{"compound": "calcium tantalum oxide (Ca5Ta4O15)", "space_group": "#150", "method": "DD-RSH-CAM with spin-orbit coupling", "theoretical difference between the lowest direct and fundamental band gaps (E_dir − Eg) in DD-RSH-CAM [eV]": 0.06}
{"compound": "Si3As2H6", "space_group": "#217", "method": "DD-RSH-CAM with spin-orbit coupling", "theoretical difference between the lowest direct and fundamental band gaps (E_dir − Eg) in DD-RSH-CAM [eV]": 0.00}
{"compound": "Al4SbSiTe3", "space_group": "#12", "method": "DD-RSH-CAM with spin-orbit coupling", "theoretical difference between the lowest direct and fundamental band gaps (E_dir − Eg) in DD-RSH-CAM [eV]": 0.42}
{"compound": "Al2(CO3)3", "space_group": "#176", "method": "DD-RSH-CAM", "theoretical difference between the lowest direct and fundamental band gaps (E_dir − Eg) in DD-RSH-CAM [eV]": 0.00}
{"compound": "sodium lithium silver oxide (Na2LiAgO2)", "space_group": "#72", "method": "DD-RSH-CAM with spin-orbit coupling", "theoretical difference between the lowest direct and fundamental band gaps (E_dir − Eg) in DD-RSH-CAM [eV]": 0.15}